We ran AM05 on MgPb2TeO6 in Fm-3m (-0.75% biaxial strain in the (001) plane) and found that its electron band mass is 0.48 mₑ.
We ran GW (G0W0 from PBE) on SnSi4C5 in P3m1 (at 3 GPa) and found that its computed minimum direct band gap is 3.028 eV.
We ran PBE+D3 on CdSnPAs in R3m (ε_[0001] = -1.6%, uniaxial) and found that its mean atomic volume is 27.5 Å^3/atom.
When rock-salt CdS (+4.5% biaxial (001) strain at constant perpendicular cell length) is calculated with r2SCAN, the E(ε) − E(0) is 39.34 meV atom⁻¹ and the ⟨σ_∥⟩ (tension positive) is 6.376 GPa.
When wurtzite SiC (+0.75% equibiaxial strain in (0001)) is calculated with PBEsol, the lowest zone-centre optic mode frequency (negative when imaginary) is 252.6 cm-1.
When zinc-blende AlP in F-43m (+1.2% equibiaxial strain in (110)) is calculated with PBE+D3(BJ), the mean atomic volume is 20.6 Å^3/atom.
When TaWSSe3 in P3m1 is calculated with PBE+D3(BJ), the mean atomic volume is 19.9 Å^3/atom.
We ran PET-OMAD-S (machine-learned potential) on W3Mo4 in R3m and found that its shear modulus (VRH average) is 104.3 GPa, its polycrystalline Young's modulus (Hill) is 277.8 GPa, its elastic modulus C11 is 410.7 GPa, its elastic modulus C12 is 205.0 GPa, its elastic modulus C13 is 211.4 GPa and its elastic modulus C33 is 405.5 GPa.